Calculated properties

| Formula | Space group | Case | Functional | Result |
|---|---|---|---|---|
| BaNiSn₃ | I4mm | (112) face, spin-paired calculation | r²SCAN | surface energy γ 0.64 J m⁻² |
| Mn₄Al₅Sn | P4/nmm | - | r²SCAN | ρ 4.97 g/cm3; formation energy with respect to competing phases 61 meV atom⁻¹; cohesion energy 3.63 eV/atom; density of states at the Fermi energy 0.41 per eV per atom |